First-principles data

Calculations on AsClSr2 [C2/c] with r2SCAN yield a calculated min. direct gap of 1.65 eV.
Calculations on Ge4Ir2S5 [Cmc21] with HSE06 yield a calculated min. direct gap of 2.32 eV.
With HSE06, we obtain for FeGaTe2 (iron gallium telluride) [C2/m] a calculated min. direct gap of 1.01 eV.
As measured, AgAsS2 (phase not stated) has a smallest direct gap of 2.14 eV (293 K, photoconductivity spectral maximum). Calculations on AgAsS2 [Cc] with HSE06 yield a calculated min. direct gap of 1.40 eV.
With HSE06, we obtain for GaGeSe [R-3m] a calculated min. direct gap of 1.02 eV.
With HSE06, we obtain for cubic CdO2 [Pa-3] a calculated min. direct gap of 3.20 eV.
Calculations on ClLiPbS [P4/mmm] with HSE06 yield a calculated min. direct gap of 1.17 eV.
Calculations on magnesium chlorite [P-1] with HSE06 yield a calculated min. direct gap of 3.75 eV.